crystal & symmetry & method & result \\
\hline
monoclinic Sn3GeS4 & No. 6 & r2SCAN+rVV10 & CB effective mass mn* within the layers 0.27 m_0; conduction-band density-of-states effective mass 0.56 m_0; effective density of states in the conduction band at 300 K 1.1e+19 cm^-3; splitting between the lowest and second-lowest conduction bands 0.62 eV; mh* 0.53 m_0; hole eff. mass (in-plane) 0.38 m_0 \\
monoclinic MnSb4S7 & No. 12 & r2SCAN+rVV10 & CB effective mass mn* within the layers 0.17 m_0; conduction-band density-of-states effective mass 0.32 m_0; effective density of states in the conduction band at 300 K 4.4e+18 cm^-3; separation between the lowest conduction band and the next one of the same spin 0.29 eV; mh* 1.1 m_0; hole eff. mass (in-plane) 1.1 m_0 \\
C9H4N2O4Pb & P21/c & r2SCAN+rVV10 & CB effective mass mn* within the layers 7.4 m_0; conduction-band density-of-states effective mass 12 m_0; effective density of states in the conduction band at 300 K 1.1e+21 cm^-3; splitting between the lowest and second-lowest conduction bands 0.00 eV; mh* 3.5 m_0; hole eff. mass (in-plane) 2.3 m_0 \\
triclinic LaNCl3 & No. 2 & r2SCAN+rVV10 & CB effective mass mn* within the layers 4.0 m_0; conduction-band density-of-states effective mass 6.2 m_0; effective density of states in the conduction band at 300 K 3.8e+20 cm^-3; splitting between the lowest and second-lowest conduction bands 0.17 eV; mh* 19 m_0; hole eff. mass (in-plane) 14 m_0 \\
HgC4N2H4Cl2 & C2/m & r2SCAN+rVV10 & CB effective mass mn* within the layers 2.4 m_0; conduction-band density-of-states effective mass 1.9 m_0; effective density of states in the conduction band at 300 K 6.4e+19 cm^-3; splitting between the lowest and second-lowest conduction bands 1.07 eV; mh* 1.7 m_0; hole eff. mass (in-plane) 1.3 m_0 \\
monoclinic C6H6MnN4S2 & No. 14 & r2SCAN+rVV10 & CB effective mass mn* within the layers 18 m_0; conduction-band density-of-states effective mass 10 m_0; effective density of states in the conduction band at 300 K 8e+20 cm^-3; separation between the lowest conduction band and the next one of the same spin 0.00 eV; mh* 43 m_0; hole eff. mass (in-plane) 30 m_0 \\
lüneburgite (Mg3[BPO4(OH)3]2·6H2O) & - & r2SCAN+rVV10 & CB effective mass mn* within the layers 0.52 m_0; conduction-band density-of-states effective mass 0.52 m_0; effective density of states in the conduction band at 300 K 9.4e+18 cm^-3; splitting between the lowest and second-lowest conduction bands 1.58 eV; mh* 16 m_0; hole eff. mass (in-plane) 16 m_0 \\
CaNpBr6 & C2/m & r2SCAN+rVV10 & CB effective mass mn* within the layers 6.2 m_0; conduction-band density-of-states effective mass 11 m_0; effective density of states in the conduction band at 300 K 9.3e+20 cm^-3; separation between the lowest conduction band and the next one of the same spin 0.00 eV; mh* 21 m_0; hole eff. mass (in-plane) 25 m_0 \\
monoclinic MnSnF4 & No. 5 & r2SCAN+U+rVV10 & CB effective mass mn* within the layers 0.91 m_0; conduction-band density-of-states effective mass 3.7 m_0; effective density of states in the conduction band at 300 K 1.8e+20 cm^-3; separation between the lowest conduction band and the next one of the same spin 0.18 eV; energy offset to the CBM of the other spin channel 0.01 eV; mh* 3.9 m_0 \\
monoclinic CoAlCl6 & No. 5 & r2SCAN+U+rVV10 & CB effective mass mn* within the layers 8.6 m_0; conduction-band density-of-states effective mass 11 m_0; effective density of states in the conduction band at 300 K 9.2e+20 cm^-3; splitting between the lowest and second-lowest conduction bands 0.04 eV; mh* 2.9 m_0; hole eff. mass (in-plane) 3.5 m_0 \\
PbOs2O2Cl6 & Immm & r2SCAN+rVV10 & CB effective mass mn* within the layers 0.24 m_0; conduction-band density-of-states effective mass 4.7 m_0; effective density of states in the conduction band at 300 K 2.5e+20 cm^-3; separation between the lowest conduction band and the next one of the same spin 0.00 eV; mh* 0.43 m_0; hole eff. mass (in-plane) 0.29 m_0 \\
orthorhombic VSe2 & No. 42 & r2SCAN+rVV10 & CB effective mass mn* within the layers 0.87 m_0; conduction-band density-of-states effective mass 5.6 m_0; effective density of states in the conduction band at 300 K 3.4e+20 cm^-3; separation between the lowest conduction band and the next one of the same spin 0.28 eV; mh* 1.6 m_0; hole eff. mass (in-plane) 1.9 m_0 \\
AuInTe2 & P-1 & r2SCAN+rVV10 & CB effective mass mn* within the layers 0.20 m_0; conduction-band density-of-states effective mass 0.26 m_0; effective density of states in the conduction band at 300 K 3.3e+18 cm^-3; splitting between the lowest and second-lowest conduction bands 0.78 eV; mh* 0.67 m_0; hole eff. mass (in-plane) 0.59 m_0 \\
monoclinic SrAs2O4 & No. 5 & r2SCAN+rVV10 & CB effective mass mn* within the layers 1.1 m_0; conduction-band density-of-states effective mass 2.6 m_0; effective density of states in the conduction band at 300 K 1e+20 cm^-3; splitting between the lowest and second-lowest conduction bands 0.08 eV; mh* 2.9 m_0; hole eff. mass (in-plane) 3.8 m_0 \\
monoclinic C10H16Ag2Br4N4 & No. 14 & r2SCAN+rVV10 & CB effective mass mn* within the layers 4.4 m_0; conduction-band density-of-states effective mass 7.3 m_0; effective density of states in the conduction band at 300 K 4.9e+20 cm^-3; splitting between the lowest and second-lowest conduction bands 0.00 eV; mh* 1.6 m_0; hole eff. mass (in-plane) 1.1 m_0 \\
monoclinic Al(HPO4)(H2PO4)·H2O & No. 14 & r2SCAN+rVV10 & CB effective mass mn* within the layers 0.51 m_0; conduction-band density-of-states effective mass 0.50 m_0; effective density of states in the conduction band at 300 K 8.9e+18 cm^-3; splitting between the lowest and second-lowest conduction bands 1.70 eV; mh* 10 m_0; hole eff. mass (in-plane) 8.3 m_0 \\